Calculated properties

| compound | space group | method | remark | mixing energy relative to Tl$_{3}$AsS$_{3}$ and Tl$_{3}$AsSe$_{3}$ in the R3m structure [meV atom⁻¹] |
|---|---|---|---|---|
| Tl$_{3}$AsSeS$_{2}$ | Cm, No. 8 | DFT-HSE06 | doubtful: it includes the strain energy of another functional's geometry | -0.628 |
| Tl3AsSe2S | Cm | DFT-HSE06 | doubtful: it includes the strain energy of another functional's geometry | 0.142 |